formula	symmetry	system	functional	remark	substitution energy [eV]
Mg3Zn2O5	C2/m	Li substituting for Zn, 1 in 6	PBE+D3(BJ)	doubtful: it includes the strain energy of another functional's geometry	0.37
TiS2	P-3m1	P substituting for S, 1 in 18	PET-OMat-S (machine-learned potential)	doubtful: it includes the strain energy of another functional's geometry	2.02
Heusler ScCu2In	No. 225	Cd_{In} center, 1 in 8	PET-MAD-S 1.6 (machine-learned potential)	-	0.52
2H-MoS2	-	P_{S} center, under +1% of biaxial strain in the (0001) plane, 1 in 16	DFT (LDA)	doubtful: it includes the strain energy of another functional's geometry	1.68
orthorhombic Cu3CdAl8	No. 65	Au_{Cu} center (site 2 of 2), 1 in 6	DFT-PBEsol	-	-0.80
rock-salt HfN	No. 225	F_{N} center, 1 in 16	DFT-PBEsol	-	1.42
MgCdS2	P3m1	Se substituting for S (next to 1 Cd and 3 Mg), 1 in 18	vdW-DF2	doubtful: it includes the strain energy of another functional's geometry	0.65
cubic Ge7C	No. 215	B_{C} center, 1 in 4	DFT-PBEsol	-	-1.58
hexagonal WMoSe2Te2	No. 187	vanadium at the W position, 1 in 4	rev-vdW-DF2	-	-0.50
B1 CaSe	-	Pb_{Ca} center, 1 in 16	DFT-PBEsol	-	3.19
corundum-type In2O3	No. 167	Ga_{In} center, 1 in 12	DFT-r2SCAN	-	-0.24
tetragonal NaMgAs	No. 129	Ge_{As} center, 1 in 8	PET-OMAD-S (machine-learned potential)	-	1.82
tetragonal ordered Cd0.5Hg0.5Te	No. 115	Li_{Cd} center, 1 in 8	PET-OMat-S (machine-learned potential)	-	-0.47
trigonal ordered Sn0.2Si0.8C	No. 156	Ge_{Si} center (site 4 of 4), 1 in 16	DFT-PBEsol	-	1.16
trigonal In2Ga2Se3Te	No. 156	Cd_{Ga} center (next to 1 In and 3 Se), 1 in 8	PBEsol+D3(BJ)	doubtful: it includes the strain energy of another functional's geometry	0.39
Zn3S2Se	P3m1	In substituting for Zn (site 6 of 6), 1 in 18	DFT-PBEsol	doubtful: the cell isn't fully relaxed	1.79
CdZnS2	P-4m2	Al substituting for Cd, 1 in 8	DFT-PBE	-	0.05
cubic Laves phase YFe2	-	Zr_{Y} center, 1 in 8	PET-OMat-S (machine-learned potential)	-	-0.67
rhombohedral CoNiSi4	No. 166	Mn_{Co} center, 1 in 4	DFT-PBE	-	1.06
cubic Laves phase HfMo2	-	Zr_{Hf} center, 1 in 8	DFT-PBEsol	-	0.08
cubic NbCo2	No. 227	Ta_{Nb} center, 1 in 8	PET-OMat-S (machine-learned potential)	-	-0.22
kotulskite (PdTe)	-	Au_{Pd} center, 1 in 16	SevenNet-0 (machine-learned potential)	-	0.81
sapphire (Al2O3)	-	Ti_{Al} center, 1 in 16	DFT-r2SCAN	-	1.64
TiSn2S6	C2/m	Bi substituting for Sn, 1 in 6	PET-OMAD-S+D3(BJ) (machine-learned potential)	-	1.16
double perovskite Sr2NiWO6	No. 87	F_{O} center (6-fold site), 1 in 18	DFT-PBEsol	doubtful	-0.23
triclinic Mn4Al11	-	Cr_{Mn} center (site 1 of 2), 1 in 8	DFT-PBE	-	0.52
rhombohedral CoAgAl4	No. 166	Ga_{Co} center, 1 in 4	PET-OMat-S (machine-learned potential)	-	0.82
rhombohedral ordered Sn0.25Si0.25Ge0.5	No. 160	Ga_{Sn} center, 1 in 7	PET-OMat-S (machine-learned potential)	-	-0.23
monoclinic Al4C3	No. 12	Zn_{Al} center (site 1 of 2), under +1.2% of biaxial strain in the (11-20) plane, 1 in 16	PBE+D3	doubtful: it includes the strain energy of another functional's geometry	2.53
trigonal TiSnS4	No. 164	As_{S} center (next to 3 Ti), under -1.2% of biaxial strain in the (0001) plane, 1 in 16	PET-OMat-S+D3(BJ) (machine-learned potential)	-	2.15
orthorhombic ordered W0.75Mo0.25Si2	No. 47	Al_{Si} center (next to 5 Si and 5 W), 1 in 16	DFT-r2SCAN	doubtful: it includes the strain energy of another functional's geometry	0.08
Mg2CdZnO4	P4/mmm	P substituting for O (next to 2 Cd and 4 Mg), 1 in 16	DFT (LDA)	doubtful: it includes the strain energy of another functional's geometry	7.31